Computed values

compound & symmetry & system & functional & remark & ω_max(Γ) [cm-1] \\
\hline
Rb5AgAs2 & R-3m, rhombohedral & - & WC & without LO-TO splitting & 209 \\
IrRuZnGa & F-43m & - & DFT (PBEsol) & without LO-TO splitting & 231 \\
LaAuPb & P6_3mc, hexagonal & [1-100]–[0001] shear strain: +2.25% & MACE-MPA-0 (machine-learned potential) & without LO-TO splitting & 122 \\
Ir3NiGa2 & P-3m1, trigonal & - & PET-OMat-S (machine-learned potential) & without LO-TO splitting & 233 \\